First-principles data

orthorhombic AlTiO3 (Pnma, orthorhombic), +4.5% biaxial strain in the (001) plane / PET-OMat-S (machine-learned potential) / strain energy: 39.95 meV atom⁻¹ / average in-plane stress (tensile positive): 13.94 GPa
triclinic Re2Sc2BC2 (P1, triclinic) / DFT-HSE06 / V/N: 12.9 Å³ per atom
tetragonal ZnLi3Sc4 (P4/mmm, tetragonal), on the lattice of Sc4Pd3Zn / MACE-MPA-0 (machine-learned potential) / GH: 20.10 GPa / Hill Young's modulus EH: 54.23 GPa / elastic modulus C11: 69.61 GPa / elastic modulus C12: 55.70 GPa / elastic modulus C13: 52.40 GPa / elastic modulus C33: 79.52 GPa
monoclinic Al2In2P3Sb (Cm, monoclinic) / DFT-PBEsol / reciprocal of the direction-averaged inverse hole effective mass: 0.193 m_e / GH: 33.52 GPa / Hill Young's modulus EH: 86.19 GPa / ν_VRH: 0.286 / empirically predicted hardness HV: 5.061 GPa
rhombohedral Ni4B (R-3m, rhombohedral) / SevenNet-0 (machine-learned potential) / V/N: 10.3 Å³ per atom
Zn2Ti2SnO8 (C2/m) / DFT-r2SCAN / electron effective mass m*: 1.16 m_e
tetragonal SnPt2SrGe (P4/nmm, tetragonal) / DFT-PBEsol / V/N: 20.8 Å³ per atom
monoclinic Hf2MgN (C2/m, monoclinic) / DFT-r2SCAN / E_form: -0.98 eV atom⁻¹